{"formula": "elementary step Co(CO)3(NO)* + * → Co(CO)3* + NO* on Co(0001)", "xc": "harmonic transition-state theory on RPBE//rev-vdW-DF2", "remark": "it probably has a faster way to split", "log10 of the reaction probability per gas-surface collision at 300 °C": -1.7}
{"formula": "EtOH adsorbed on β-Si3N4(0001) with 6.0 F and 6.0 NH per nm²", "case": "coverage 0.67 per nm², intact", "xc": "r2SCAN+rVV10", "minimum H-bond length, adsorbate O-H···F (H···acceptor distance) [Å]": 1.95}
{"formula": "gaseous WI5", "case": "name: tungsten pentaiodide", "xc": "CCSD(T)//ωB97X-D3(BJ)", "remark": "not checked against measurements", "first vertical ionization energy [eV]": 7.66, "adiabatic electron affinity Eea [eV]": 3.68}
{"formula": "Mo vacancy–H adatom complex in freestanding monolayer 2H-MoTe2", "xc": "rev-vdW-DF2", "remark": "the same atoms are lower as another defect; not checked against measurements", "formation energy when neutral (from H2 gas and bcc Mo) [eV]": 3.85}
{"formula": "reaction Ni(CH3CH(CH3)NCHCNCH(CH3)CH3)(iPr-dad)* → Ni(iPr-dad)* + CH3CH(CH3)NCHCNCH(CH3)CH3* on Si-terminated NiSi2(111)", "case": "iPr-dad: 1,4-diisopropyl-1,4-diazabutadiene", "xc": "rev-vdW-DF2", "remark": "this method missed its lab check", "energy barrier for the surface reaction from the adsorbed initial state [eV]": 0.99}
{"formula": "a-Ta2O5 with 4.7 OH/nm²", "case": "reaction O-H* + AlEt3 → O-AlEt2* + C2H6 (first ligand exchange), 1.27 nm² cell", "xc": "r2SCAN+rVV10", "remark": "this method missed its lab check on barriers; one patch of a glass that a learned potential made", "activation barrier relative to the adsorbed state [eV]": 0.29, "transition-state energy relative to the separated reactants [eV]": -1.71, "barrier for the back reaction of the adsorbed products [eV]": 1.05}
{"formula": "wurtzite-type Al0.83Sc0.17N with lanthanum substituted on 4.17% of the cation sites", "case": "stress-free, one quasi-random Al38Sc8La2N48 cell", "xc": "DFT-LDA", "remark": "the same calculation in HSE06 missed its lab check", "calculated band gap (counting any defect levels) [eV]": 3.1}
{"formula": "HfO2", "sg": "Pca21", "case": "vacancy of Hf next to a vacancy of O, charge -1, spin 1/2, on the O site with 3 Hf at a mean 2.10 Å, about C1 symmetry, nucleus: Hf with 7 O at 2.08 to 2.23 Å, 2.08 Å from the atom with the most spin", "xc": "PBEsol on HSE06 geometries", "remark": "this charge is never the stable one; the electron may be partly the host's own; the isotropic part lacks core polarization", "Hf-177 isotropic HFCC [MHz]": -13.7, "b(¹⁷⁷Hf) in A∥ = a + 2b [MHz]": -0.62}